When one H2O molecule in amorphous phase of ZrO2 (deepest energy well in a single cell, centered 1.95 Å from the closest atom of the undisturbed matrix, with a closest contact of 1.36 Å between H and O) is calculated with r²SCAN+rVV10 (remark: not checked against measurements; a learned potential made the glass; bonds of the glass change; for the intact gas, which may also react with the glass), the gas insertion energy E_ins (w.r.t. the free gas, negative for binding) is -0.30 eV and the zero-point energy correction to the solution energy is 0.10 eV.
We ran optB86b-vdW on r²SCAN geometries on an Ir-for-Al substitution in TiAl3 [I4/mmm, #139] (most favorable crystallographically distinct site, rich conditions limited only by the pure elements or spontaneous vacancies, no other intermetallics or compounds included) (remark: not checked against measurements) and found that its solution energy of Ir under Ti-rich conditions, relative to bulk Ir is -0.88 eV and its solution energy of Ir under Al-rich conditions, relative to bulk Ir is -0.35 eV.
When Co on Si's site in Ti5Si3 [P63/mcm] (rich limits set by the pure elements or spontaneous vacancies, ignoring other compounds) is calculated with r2SCAN (remark: not checked against measurements), the solution energy of Co under Ti-rich conditions, relative to bulk Co is 0.04 eV and the solution energy of Co under Si-rich conditions, relative to bulk Co is 2.22 eV.
When a single Sr atom inserted into an organosilicate glass network (SiCOH) with a 2:3 ratio of methyl groups to Si atoms (charge state +2, E_F at midgap, averaged over the lowest-energy site of each cell) is calculated with HSE06 on r²SCAN geometries (remark: not checked against measurements; the glass is a bond-switching model), the solution energy with a gas-phase Sr atom as reference is -3.20 eV.
When one Kr atom in organosilicate glass (SiCOH) with CH2 as a quarter of its bridges (modelled as Si32C16O48H32) (at one cell's lowest site, centred 3.05 Å from the nearest atom of the undisturbed glass, closest contact Kr to H 3.11 Å) is calculated with r²SCAN on r²SCAN+rVV10 geometries (remark: not checked against measurements; the glass is a bond-switching model), the gas insertion energy E_ins (w.r.t. the free gas, negative for binding) is -0.10 eV.
We ran PBEsol on r²SCAN geometries on an extra Ru atom in amorphous Cu50Zr50 (relaxed from the largest voids, mean over sites) (remark: not checked against measurements; a learned potential made the glass) and found that its insertion energy relative to bulk Ru is -0.39 eV.
When interstitial Cl in PtAl2 [Fm-3m] (most stable site, Cl taken from HCl with release of H2) is calculated with RPBE on rescaled r²SCAN geometries (remark: not checked against measurements; a lower, broken-up form of the interstitial isn't counted), the solution energy without ZPE correction is 3.43 eV and the energy of dissolution (r2SCAN ZPVE included) is 3.42 eV.
When one He atom in amorphous phase of Ga2O3 (deepest energy well in a single cell, centered 2.51 Å from the closest atom of the undisturbed matrix, with a closest contact of 2.54 Å between He and O) is calculated with r²SCAN on r²SCAN+rVV10 geometries (remark: not checked against measurements; a learned potential made the glass), the gas insertion energy E_ins (w.r.t. the free gas, negative for binding) is 0.15 eV.
We ran r²SCAN+rVV10 on rescaled r²SCAN geometries on the H interstitial in RuO2 [P42/mnm, #136] (energetically preferred site, H with 1 neighboring O, referenced to H2 gas) (remark: not checked against measurements; run without spin, though r2SCAN would give the crystal moments) and found that its solution energy without ZPE correction is -0.27 eV and its energy of dissolution (r2SCAN ZPVE included) is -0.08 eV.
We ran r²SCAN+rVV10 on rescaled r²SCAN geometries on the bound Cl–vacancy pair, with the vacancy on the Al site, in CuAl2 [I4/mcm, #140] (Cl coordination: 4 Al + 2 Cu, incl. E_f of the Al vacancy, μ_Cl from Cl2(g), μ_Al from elemental Al) (remark: not checked against measurements) and found that its solution energy without ZPE correction is 0.92 eV and its energy of dissolution (r2SCAN ZPVE included) is 0.94 eV.
When the bound Cl–vacancy pair, with the vacancy on the Si site, in RuSi [Pm-3m, #221] (Cl coordinated by 8 Ru and 6 Si, vacancy formation energy included, Cl referenced to Cl2 gas and removed Si to elemental Si) is calculated with r2SCAN (remark: not checked against measurements), the solution energy without ZPE correction is 4.15 eV and the ZPE-corrected solution energy is 4.17 eV.
When an extra magnesium atom in phosphosilicate glass with a 1:8 P-to-Si ratio (charge state +2, E_F at midgap, averaged over the lowest-energy site of each cell) is calculated with DD-PBE0 on r²SCAN geometries (remark: not checked against measurements; the glass is a bond-switching model), the solution energy with a gas-phase Mg atom as reference is -3.36 eV.